Simulation summary

crystal; space group; functional; electronic band gap at the r2SCAN+SOC level [eV]
monoclinic As2K4O16U3; P2_1/c; r2SCAN+SOC; 1.89
monoclinic F4In2Zn; P2_1/m; r2SCAN+SOC; 1.04
orthorhombic Cs2Te2; Pbam; r2SCAN+SOC; 1.27
triclinic Al2B28Sc; P1; r2SCAN+SOC; 0.33
triclinic HO8P2RbZn2; P-1; r2SCAN+SOC; 4.66
orthorhombic CuMgP; Pnma; r2SCAN+SOC; 0.21
monoclinic CaF10Zr2; C2/c; r2SCAN+SOC; 6.66
rhombohedral Ca3N8ScTa3; R-3m; r2SCAN+SOC; 0.11